DFT results

Tl₆SBr₄ in #128 by r2SCAN meta-GGA -> electronic dielectric permittivity εel (r2SCAN meta-GGA) 6.37
Eu₂Ge₂O₇ in #12 by r2SCAN meta-GGA -> computed bandgap 0.71 eV
WBeCa₂N₄ in #5 by r2SCAN+rVV10 -> modulus of rigidity (G) 37 GPa, E-modulus 101 GPa
LaGdO3 in R3c by r2SCAN meta-GGA -> largest atom-resolved magnetic moment 6.85 Bohr magnetons, magnetization 0.00 T, ferromagnetic stabilization energy relative to the lowest competing magnetic order -1 meV per magnetic atom
pyrochlore Ir₂Bi₂O₇ by r2SCAN meta-GGA -> total magnetic moment per atom 0.00 μB/atom
LaNi2SbO6 in P63/m by r2SCAN+rVV10 -> computed smallest direct band-gap energy Eg,dir 2.97 eV
CoGeN₂ in #33 by r2SCAN meta-GGA -> total magnetic moment per atom 0.00 μB/atom
BaHg2P2 in I41/amd by r2SCAN meta-GGA -> total magnetic moment per atom 0.00 μB/atom
Be₁₄Cu₃Zr₂ in #160 by r2SCAN meta-GGA -> total magnetic moment per atom 0.00 μB/atom
GaPN₂ in #122 by HSE06 hybrid DFT -> computed smallest direct band-gap energy Eg,dir 2.33 eV
NiCs₃SiO₅ in #4 by r2SCAN+U (remark: the magnetic order is undecided) -> largest atom-resolved magnetic moment 0.85 Bohr magnetons, magnetization 0.06 T, ferromagnetic stabilization energy relative to the lowest competing magnetic order 0.0 meV per magnetic atom
Nb₂MgO₄ in #58 by DFT (PBE) -> total magnetic moment per atom 0.00 μB/atom